triclinic SnWO4 (tin tungstate) (space group P-1, triclinic)
functional: r2SCAN+rVV10
modulus of rigidity: 26 GPa
Young's modulus: 65 GPa

triclinic cesium nickel vanadium oxide (Cs4NiVO6) (space group P-1, triclinic)
functional: r2SCAN+U
density: 4.24 g/cc
E_compound − E_competing phases: 73 meV per atom

cubic Cu3TaTe4 (copper tantalum telluride) (space group P-43m, cubic)
functional: r2SCAN
net magnetic moment μ: 0.0 Bohr magnetons per atom

tetragonal zinc cobalt sulfide (ZnCo3S4) (space group I-42m, tetragonal), temperature: 300
functional: r2SCAN
remark: without scattering by spins
highest principal lattice thermal conductivity (LTC) at 300 K from an r2SCAN phonon BTE calculation: 43.25 W/m-K
average lattice thermal conductivity κL at 300 K without isotope scattering (Boltzmann transport equation, r2SCAN): 44.90 W/m-K
phononic thermal conductivity κph parallel to the crystallographic a axis at 300 K from the BTE at the r2SCAN level: 43.25 W/m-K
κ_lat,b (300 K, BTE, r2SCAN): 43.25 W/m-K
lattice thermal conductivity along the c axis at 300 K (BTE, r2SCAN): 40.80 W/m-K

CdGa2SnN4 (space group Pmn21)
functional: DD-r2SCANH with spin-orbit coupling
calculated E_gap: 1.8 eV

CaTa2O6 (space group P-31m)
functional: HSE06
calculated minimum vertical gap between the valence and conduction bands: 5.86 eV
calculated Eg^SOC: 5.83 eV
experiment: CaTa2O6 (phase not stated): band gap 4.0 eV

orthorhombic silver platinum oxide (AgPt3O6) (space group Cmmm, orthorhombic)
functional: r2SCAN
atomic volume: 12 Å³ per atom

hexagonal ε-niobium nitride, (20-21)-oriented surface
functional: r2SCAN
surface energy γ: 1.9 J m⁻²